Computed values

bare Ru(0001), surface Ru atom (bonded to H and 9 Ru; level with the adsorbate-free surface's top heavy atom; one of 2 alike) beside the adsorbed product of the step NH2* → NH* + H* (earlier: NH2 is adsorbed alone), coverage 0.99 per nm² by r²SCAN+rVV10 (remark: the product may have lower forms) => bonded Ru–H distance 1.93 Å, smallest bond length d(Ru–Ru) 2.58 Å, d_max(Ru–Ru) 2.72 Å
clean RuAl(110), surface Ru atom (bonded to H, 6 Al and 4 Ru, and to Si of the adsorbate; 0.1 Å above the adsorbate-free surface's top heavy atom; one of 2 alike) beside reacted trisilylamine (split into H4NSi3 (on Al and Ru) and 5 × H (on Ru)), coverage 1.00 per nm² by r²SCAN+rVV10 (remark: other products may be lower) => bonded Ru–H distance 1.78 Å, min. Ru-Al bond distance 2.51 Å, largest bonded Ru–Al distance 2.66 Å, smallest bond length d(Ru–Ru) 2.96 Å, d_max(Ru–Ru) 3.11 Å, bond length between surface Ru and adsorbate Si 2.42 Å